Computed values

| compound | symmetry | case | method | average outward breathing displacement of the defect's nearest neighbours [Å] | largest displacement of a host atom [Å] |
|---|---|---|---|---|---|
| Si7Ge4Sn3 | Cm, monoclinic | neutral Si monovacancy (VSi) (site 3 of 7), 42-atom simulation cell | DFT (r2SCAN) | -0.450 | 2.041 |
| InGa2Al4N7 | R3m | neutral Al vacancy (site 4 of 4), 42-atom cell | DFT (r2SCAN) | 0.239 | 0.333 |
| Pd4CoFe3 | C2/m, monoclinic | neutral Pd antisite on the Co site (PdCo), 32-atom simulation cell | DFT (PBEsol) | 0.043 | 0.048 |
| NiCo2FeSe6 | R3, rhombohedral | neutral Ni antisite on the Co site (NiCo) (site 1 of 2), 30-atom simulation cell | DFT (r2SCAN) | 0.026 | 0.033 |